[r2SCAN+U] V2O3(OH) in Pmc21: calculated E_gap = 0.6 eV
[QSGW] cubic Tl4BrCl3 in Im-3m, #229: calculated E_gap = 4.1 eV
[r2SCAN+rVV10] orthorhombic LuZnScTe4 in Imma, #74: calculated E_gap = 0.0 eV
[r2SCAN+rVV10] tetragonal Cs2KBiBr6 in I4/m, #87: calculated E_gap = 3.9 eV
[hybrid DFT (HSE06)] tetragonal LaCuOS (lanthanum copper oxysulfide) in P4/nmm, #129: calculated E_gap = 2.9 eV; vs measured: band gap = 3.1 eV (ZrCuSiAs type, direct)
[DD-RSH-CAM with spin-orbit coupling] tetragonal Cd3BeS4 in I-42m, #121: calculated E_gap = 3.2 eV
[DFT (r2SCAN)] hexagonal NaBH4 (sodium borohydride) in P6_3mc, #186: calculated E_gap = 7.0 eV
[DFT (r2SCAN)] hexagonal NaInSe2 in P6_3/mmc, #194: calculated E_gap = 1.4 eV